First-principles data

Q: What does DFT (r2SCAN) give for Al8ZnPt5Ni5Ti (space group I-4m2)?
A: The cell volume per atom is 13.3 Å³ per atom.

Q: What does DFT (r2SCAN) give for RuCoFe3Mn3Zr4 (space group P3m1) (remark: the magnetic order is undecided)?
A: The total magnetic moment per atom is 0.00 μ_B/atom.

Task: estimate the optB86b-vdW result for Sn2IrLi (space group Fm-3m).
Answer: formation enthalpy -0.28 eV atom⁻¹

Task: estimate the DFT (r2SCAN) result for Zr4As3 (space group I-43d).
Answer: rigidity modulus 65 GPa and Young's modulus 168 GPa

Q: What does DFT (r2SCAN) give for TiZnSb (space group P4/nmm)?
A: The rigidity modulus is 52 GPa and the Young's modulus is 131 GPa.

Q: What does HSE06+D3 give for Cd2NF (space group I-42d)?
A: The cell volume per atom is 17.4 Å³ per atom.

Q: What does DFT (r2SCAN) give for SnIrNb6 (space group Pm-3) (element: Ir)?
A: The surface energy for the energetically favored orientation and termination is 1.52 J m⁻², the work function ϕ of the energetically favoured termination of the easiest-to-form crystal face is 4.29 eV and the top-view Ir coverage of the most stable facet is 0.00 %.

Task: estimate the r²SCAN+U result for IrTi3O8 (space group P-42_1m).
Answer: bulk modulus B0 245 GPa